First-principles data

## monoclinic hafnia (P21/c), Tc at the Hf position, charge -1, spin 1, about C1 symmetry, nucleus: Tc with 6 O at 2.00 to 2.23 Å, part of the defect and with the most spin
r2SCAN on HSE06 geometries results
remark: not checked against measurements
quadrupole coupling eQVzz/h of ⁹⁹Tc: -54.1 MHz